| Formula | Case | Functional | Remark | Result |
|---|---|---|---|---|
| surface-hydroxylated (0001) α-Al<sub>2</sub>O<sub>3</sub> (areal density of bridging OH = 15.3 nm⁻²) | F atom (bonded to Ta; accepting an H bond from O; one of 5 alike) of intact adsorbed TaF5, adsorbate coverage of 0.73 per nm² | HSE06 ΔSCF on r²SCAN+rVV10 geometries | not checked against measurements; a bond of the surface opens | shift in fluorine 1s binding energy from that of fluorine bonded to tantalum at a distance of 1.84 Å in TaF<sub>5</sub> vapour -3.29 eV |
| SiO<sub>2</sub>(101) (α-cristobalite, single SiOH: 4.9 nm⁻²) | F atom (in F4HW; bonded to W; accepting an H bond from O; one of 4 alike) of the adsorbed product of the step O-WF5* + Si2H6 → O-WHF4* + SiH2(SiH3)F (earlier: WF6 binds at O-H and loses F as HF), adsorbate coverage of 0.61 per nm² | PBEsol ΔSCF on r²SCAN+rVV10 geometries | not checked against measurements; the product may have lower forms; less sure, as electrons probably drifted into a level that the hole pulls down | F 1s XPS chemical shift referenced to the F atom bonded to W in the free WF<sub>6</sub> molecule -2.39 eV |
| Si(100)-(2×1) slab with one NH<sub>2</sub> at the same end of every dimer in a row and one H at the opposite end | F atom (bonded to Si of the surface; one of 3 alike) of reacted ClF3 (split into Cl (on Si) and 3 × F (on Si)), adsorbate coverage of 0.85 per nm² | PBEsol ΔSCF on r²SCAN+rVV10 geometries | not checked against measurements; other products may be lower | ΔBE(F 1s) relative to the site-averaged value for F bonded to Cl in gas-phase ClF<sub>3</sub> -3.91 eV |
| Mo(110) surface with a 1/2 ML (2×1) oxygen overlayer in threefold sites | F atom (in C2F3O2; bonded to C; one of 3 alike) of reacted CF3COOH (split into C2F3O2 (on Mo) and H (on Mo)), adsorbate coverage of 0.89 per nm² | PBEsol ΔSCF on r²SCAN+rVV10 geometries | not checked against measurements; other products may be lower | F 1s binding energy shift relative to F bonded to C in gas-phase CF<sub>3</sub>COOH (work function of the adsorbate-free surface added) -1.38 eV |
| β-Si<sub>3</sub>N<sub>4</sub>(0001) surface with 6.0 NH<sub>2</sub> and 6.0 NH groups per nm² | F atom (no bond to the surface; accepting 4 H bonds from N) of reacted XeF2 (split into Xe (with no bond to the surface), F (with no bond to the surface) and F (on Si)), adsorbate coverage of 0.67 per nm² | HSE06 ΔSCF on r²SCAN+rVV10 geometries | not checked against measurements; other products may be lower | F 1s XPS chemical shift referenced to the F atom bonded to Xe in the free XeF<sub>2</sub> molecule -6.02 eV |
| Ir(111) (clean surface) | F atom (bonded to Ir of the surface; one of 3 alike) of reacted SF6 (split into F3S (on Ir) and 3 × F (on Ir)), adsorbate coverage of 0.98 per nm² | r²SCAN ΔSCF on r²SCAN+rVV10 geometries | not checked against measurements; other products may be lower | F 1s binding energy shift relative to F bonded to S in gas-phase SF<sub>6</sub> (work function of the adsorbate-free surface added) -7.36 eV; F 1s binding-energy shift excluding final-state relaxation, relative to F bound to S in gaseous SF<sub>6</sub> and aligned to the vacuum level by adding the adsorbate-free work function -3.00 eV; final-state contribution to the F 1s core-level shift relative to F bonded to S in gas-phase SF<sub>6</sub>, with the work function of the adsorbate-free surface added -4.36 eV |
| hydroxylated (-111) face of monoclinic-phase HfO<sub>2</sub> bearing 2.3 terminal and 2.3 bridging OH groups per square nanometer | F atom (bonded to C; one of 5 alike) of intact adsorbed hexafluoroacetylacetone (enol), adsorbate coverage of 0.76 per nm² | r²SCAN ΔSCF on r²SCAN+rVV10 geometries | not checked against measurements; at best metastable, as a reacted form is lower; a bond of the surface opens | F 1s core-level shift vs. C-bonded F lying 1.34 Å from its non-hydrogen neighbour in gaseous Hhfac -0.98 eV; initial-state part of the F 1s shift (relative to F bonded to C in gaseous Hhfac, 1.34 Å from its heavy neighbour) 0.07 eV; final-state (screening) part of the F 1s shift (relative to F bonded to C in gaseous Hhfac, 1.34 Å from its heavy neighbour) -1.05 eV |
| Ru(0001), with a quarter layer of O in hcp hollows (2×2) | F atom (bonded to W, and to Ru of the surface; one of 2 alike) of intact adsorbed WF6, coverage 0.99 per nm² | r²SCAN ΔSCF on r²SCAN+rVV10 geometries | not checked against measurements; partly dissociated, with a bond stretched by over 18%; a bond of the surface opens | F 1s binding energy shift relative to F bonded to W in gas-phase WF<sub>6</sub> (work function of the adsorbate-free surface added) -4.88 eV; F 1s binding-energy shift excluding final-state relaxation, relative to F bound to W in gaseous WF<sub>6</sub> and aligned to the vacuum level by adding the adsorbate-free work function -2.13 eV; final-state contribution to the F 1s core-level shift relative to F bonded to W in gas-phase WF<sub>6</sub>, with the work function of the adsorbate-free surface added -2.75 eV |
| m-zirconium(IV) oxide | fluorine-silicon pair (F<sub>O</sub>–Si<sub>Zr</sub>), charge +1, on the O site with 3 Zr at 2.05 to 2.16 Å, atom: F with 2 Zr at 2.15 to 2.24 Å, 3 O at 2.57 to 2.75 Å and 1 Si at 2.59 Å, part of the defect | r²SCAN ΔSCF | such values missed their lab check, which had only other elements | F 1s XPS chemical shift vs. F on the O site (q = +1) -1.08 eV; initial-state component of the F 1s XPS chemical shift, referenced to fluorine substituting for oxygen in the +1 charge state -0.94 eV; core-hole screening contribution to the F 1s binding-energy shift with respect to substitutional F_O with charge +1 -0.14 eV |
| bare C54-TiSi2(001) | F atom (bonded to Ti of the surface; one of 3 alike) of reacted SF6 (split into F3S (on Si) and 3 × F (on Ti)), coverage 0.64 per nm² | r²SCAN ΔSCF on r²SCAN+rVV10 geometries | not checked against measurements; the thin slab distorts; the surface is metastable, as it has a lower form; other products may be lower | F 1s binding energy shift relative to F bonded to S in gas-phase SF<sub>6</sub> (work function of the adsorbate-free surface added) -7.29 eV; F 1s binding-energy shift excluding final-state relaxation, relative to F bound to S in gaseous SF<sub>6</sub> and aligned to the vacuum level by adding the adsorbate-free work function -3.38 eV; final-state contribution to the F 1s core-level shift relative to F bonded to S in gas-phase SF<sub>6</sub>, with the work function of the adsorbate-free surface added -3.91 eV |
| bare (010) surface of NiSi (space group Pnma, b < a and b < c) | F atom (in F5W; bonded to W; F-W 1.89 Å) of reacted WF6 (split into F5W (on Si) and F (on Si)), adsorbate coverage of 0.89 per nm² | PBEsol ΔSCF on r²SCAN+rVV10 geometries | not checked against measurements; the thin slab distorts; the surface is metastable, as it has a lower form; other products may be lower | F 1s binding energy shift relative to F bonded to W in gas-phase WF<sub>6</sub> (work function of the adsorbate-free surface added) -3.43 eV |
| 4H-SiC(0001) surface with each topmost Si atom capped by one H atom | F atom (in CHF2; bonded to C; one of 2 alike) of reacted CF2 (turned into CHF2 (with H from the slab, on Si)), adsorbate coverage of 1.02 per nm² | r²SCAN ΔSCF on r²SCAN+rVV10 geometries | not checked against measurements; other products may be lower | F 1s XPS chemical shift referenced to the F atom bonded to C in the free CF<sub>2</sub> molecule -3.91 eV; ΔBE_initial(F 1s) vs. F bonded to C in CF<sub>2</sub>(g) -1.81 eV; F 1s BE shift due to final-state effects, referenced to F bound to C in CF<sub>2</sub> vapor -2.10 eV |
| bare TiN(100) | F atom (bonded to Ti of the surface) of reacted hexafluoroacetylacetone (enol) (split into C5H2F5O2 (on Ti) and F (on Ti)), coverage 0.86 per nm² | PBEsol ΔSCF on r²SCAN+rVV10 geometries | not checked against measurements; other products may be lower | core-level F 1s binding-energy shift (relative to F bonded to C in gaseous Hhfac, 1.34 Å from its heavy neighbour, after adding the adsorbate-free surface's work function) -7.70 eV |